hexagonal HfFe6Si6 (P6/mmm) was studied in r²SCAN, where its net moment equals 0.00 μB per atom.
rhombohedral AgBi2TeS3 (R-3m) was studied in r²SCAN+rVV10, where its unscreened plasma energy of free electrons equals 1.56 eV, its lowest plasmon equals 15.94 eV, its sunlight absorbed by an opaque piece equals 64 %, its daylight through a 10 nm film equals 39 %, its width of hyperbolic range equals 0.00 eV and its mean interband ε2 from 800 to 2500 nm equals 7.6.